Calculated properties

Compound & System & Functional & Remark & Reaction energy with the products still adsorbed, referenced to the separated reactants [eV] & ΔE, separated reactants → separated products [eV] & by-product desorption energy [eV] \\
\hline
amorphous HfO$_2$ with 6.7×10¹⁴ OH/cm² & reaction O-H* + Mo(NtBu)2(NMe2)2 → O-Mo(NtBu)2(NMe2)* + HNMe2 (Mo(NtBu)2(NMe2)2 = bis(tert-butylimido)bis(dimethylamido)molybdenum), surface cell area 2.39 nm² & rev-vdW-DF2//r²SCAN+rVV10 & not checked against measurements; one patch of a glass that a learned potential made & -1.91 & -1.09 & 0.82 \\